We ran vdW-DF3-opt1 on C4H2N4S4 (space group C2/c) and found that its theoretical energy band gap is 3.27 eV. We ran N12 on C2H4S2 (space group Pna21) (P = 4.5 GPa) and found that its theoretical energy band gap is 1.75 eV. When Ge7Si (space group Cm) is calculated with HSE06@PBE, the theoretical energy band gap is 0.82 eV. We ran rVV10 on TiW3S4Se4 (space group P3m1) and found that its theoretical energy band gap is 0.00 eV. When Sc2GaF9 (space group P-3m1) (-3.6% [0001] uniaxial strain, lateral dimensions fixed) is calculated with HSE, the theoretical energy band gap is 9.25 eV. When Rh2Pd2SbAs (space group P4mm) (-1% uniaxial strain along [110]) is calculated with GGA-PBEsol, the theoretical energy band gap is 0.00 eV. When CaAg2S2 (space group P-3m1) (P = 20 GPa) is calculated with DFT-LDA, the theoretical energy band gap is 0.93 eV. As measured, unstrained TiRh (phase not stated) has a band gap of 0 eV (a metal, no gap). We ran HSE on TiRh (space group P4/mmm) (-1.5% uniaxial strain along [001]) and found that its theoretical energy band gap is 0.00 eV. We ran TASK on ScInTe3 (space group Cmc21) and found that its theoretical energy band gap is 1.20 eV. We ran TASK on BaSeCl (space group Immm) and found that its theoretical energy band gap is 2.21 eV. When Ga6AsP5 (space group C222) (+1.6% uniaxial strain along [010]) is calculated with HSE, the theoretical energy band gap is 2.13 eV. When WTa5Al2 (space group P-4m2) is calculated with HISS, the theoretical energy band gap is 0.00 eV. Measurements on unstrained CoFe (phase not stated) find a band gap of 0 eV (metallic, no gap). We ran HSE on B2 CoFe (space group Pm-3m) (+4.5% biaxial strain in the (110) plane) and found that its theoretical energy band gap is 0.00 eV. We ran DFT-LDA on C2F6Zn (space group P21/c) (P = 2 GPa) and found that its theoretical energy band gap is 5.58 eV. When PdNb2S6 (space group C2/m) (+1.2% (010) biaxial strain) is calculated with vdW-DF2, the theoretical energy band gap is 0.00 eV. We ran DD-r2SCANH on TeSeO4 (space group Ima2) (-4.5% equibiaxial strain in (100), other strain components zero) and found that its theoretical energy band gap is 4.42 eV. We ran HSE06+D3(BJ) on ScAsSeTe2 (space group R-3m) and found that its theoretical energy band gap is 0.38 eV. Measurements on unstrained PtCu3 (ordered L1_2, Pm-3m) find a band gap of 0 eV (metallic, no gap). When PtCu3 (space group Pm-3m) (+3% strain applied along the [110] axis) is calculated with rVV10, the theoretical energy band gap is 0.00 eV. We ran DFT-LDA on Bi8Te3 (space group R-3m) (P = 2 GPa) and found that its theoretical energy band gap is 0.00 eV. When Zr8W (space group I4/mmm) is calculated with HSEsol, the theoretical energy band gap is 0.00 eV. When CrZrNbN3 (space group I4mm) is calculated with PBEsol+DMFT, the theoretical energy band gap is 0.00 eV. We ran rVV10 on C20H14S2 (space group P21/c) (P = 4 GPa) and found that its theoretical energy band gap is 0.68 eV. We ran HSE03 on Ag3CuSe2 (space group R32) (-1.5% (11-20) biaxial strain) and found that its theoretical energy band gap is 0.34 eV. When MnCo2 (space group Fd-3m) (cell parameters taken from TiCo2) is calculated with SCAN, the theoretical energy band gap is 0.00 eV.